Calculations on CdS [F-43m, cubic] (temperature: 300) with Boltzmann equation in PET-MAD, on a structure that the potential relaxed and DFT didn't yield an off-diagonal fraction κOD/κL at 300 K (phonon Boltzmann transport, MLFF) of 1.33 %, a 4ph share of the total scattering rate of heat-carrying phonons at 300 K (phonon BTE with an ML potential) of 42.8 %, a phonon MFP at 50% of cumulative κL at 300 K from the Boltzmann transport equation with an MLIP of 158.7 nm, a lattice thermal conductivity along the a axis at 300 K from the Boltzmann transport equation with a machine learning interatomic potential of 13.66 W/mK, a lattice thermal conductivity κb at 300 K from BTE calculations with an ML potential of 13.66 W/mK and a lattice thermal conductivity along [001] at 300 K obtained by solving the BTE with MLIP force constants of 13.66 W/mK. In experiments on CdS (greenockite, P63mc), the thermal conductivity is 14 W/(m K) (in the basal plane). In experiments on CdS (phase not stated), the thermal conductivity is 20 W/(m K) (along c, 300 K, impurities at least 1e16 cm-3). Calculations on InNdO4Sr [I4mm, tetragonal] with r2SCAN (remark: 4f moments left out) yield a magnetic moment of 0.00 Bohr magnetons per atom. Calculations on CdGe2MgP4 [I-4, tetragonal] with HSEsol yield a theoretical min. direct gap of 2.05 eV, a theoretical band-gap energy (incl. SOC) of 2.04 eV, a density of 3.88 g/cm^3 and a ΔE vs. competing phases of 6 meV/atom. Calculations on double perovskite AlCa2NbO6 with r2SCAN yield a volume of 11.1 A^3/atom. Calculations on AlO2Rb [Fd-3m, cubic] with an optimally tuned hybrid (PBE-based, with a spin-orbit correction) yield a theoretical Eg,dir − Eg,fund (OT hybrid functional) of 0.00 eV. Calculations on BeHg3S4 [I-42m, tetragonal] with HSE06 yield a largest principal value of the lattice thermal conductivity tensor at 300 K (HSE06, phonon BTE) of 1.25 W/mK. Calculations on CTh5 [R-3m, rhombohedral] with r2SCAN yield a density of 11.54 g/cm^3, a ΔE vs. competing phases of 25 meV/atom, a cohesive energy of 6.35 eV/atom and a D(EF) of 1.10 per eV per atom. Calculations on Ba2PdSn3 [P6/mmm, hexagonal] (spin-orbit: if heavy) with the bands' velocities (r²SCAN, with PBEsol's spin-orbit correction) yield a ħω_p (r2SCAN, incl. any SOC correction) of 2.22 eV. Calculations on AlInN2 [Pna2_1, orthorhombic] with r²SCANh yield a volume of 12.6 A^3/atom. With r²SCAN+rVV10, we obtain for Au3O19Ta6V [P6_3/m, hexagonal] a magnetic moment of 0.00 Bohr magnetons per atom. Calculations on MoV7 [R-3m, rhombohedral] with r2SCAN yield a theoretical E_gap of 0.00 eV. With r²SCAN+rVV10, we obtain for the (102) surface of Pt7Cu5 [Pmm2] a γ_surf of 2.08 J m-2. With strained cells' levels (r²SCAN, without spin-orbit coupling), we obtain for AlCu2InS3Te [P1, triclinic] a valence-band deformation potential of 1.3 eV. Calculations on SnClF [Pnma] with rev-vdW-DF2 yield a ΔHf of -1.80 eV/atom. Calculations on a (100)-oriented AsSSc surface [Pnma, orthorhombic] with r²SCAN+rVV10 yield a VBM depth below vacuum of 5.84 eV. With r²SCAN+U, with HSE06's ε∞, we obtain for Fe11O12 [P-1] a highest zone-centre phonon wavenumber with the longitudinal-optical (LO) correction of 607 cm-1 and a refractive index for light polarised along the slowest principal axis of 2.50. With r2SCAN, we obtain for AlOTi3 [Cmcm, orthorhombic] a r2SCAN superconducting coherence length in the clean limit of 685 nm, a London magnetic penetration depth of the defect-free crystal from r2SCAN of 77 nm, a r2SCAN-calculated λ × mean-squared phonon energy of 367 meV² and an Allen-Dynes logarithmic average frequency ωln calculated with the r2SCAN functional of 24.9 meV. With derived from AMSET without the carriers' screening of phonons (r²SCAN's bands fitted to HSE06's, with spin-orbit coupling), and from the phonons' Boltzmann equation (r²SCAN+rVV10), we obtain for BeCdP4Sn2 [I-4, tetragonal] a peak p-type ZT at 300 K with the calculated lattice thermal conductivity of 0.0266. With r²SCAN+U+rVV10, we obtain for Cl8Fe2Mn [C2/m, monoclinic] a density of 2.95 g/cm^3 and a ΔE vs. competing phases of 43 meV/atom. Calculations on InLu2 [P6_3/mmc, hexagonal] with Meep, on r²SCAN yield a polarization extinction ratio (PER) of the wire grid at 365 nm of 24.7 dB and a transmission of the wire grid at 365 nm of 65 %. Calculations on brownmillerite-type In2O5Sr2 with PBEsol, for one domain at 0 K yield a magnitude of the longitudinal piezoelectric coefficient d33 along c of 9.6 pC/N. Calculations on Bi3InS6 [R3m, rhombohedral] with strained cells' levels (r²SCAN, without spin-orbit coupling) yield a conduction-band deformation potential of 4.6 eV. With HSE06, we obtain for Mg2SSe [Pna2_1, orthorhombic] a ΔHf of -1.50 eV/atom. Calculations on Cs2F6InSc [Fm-3m, cubic] with r²SCAN+rVV10 yield a magnetic moment of 0.00 Bohr magnetons per atom.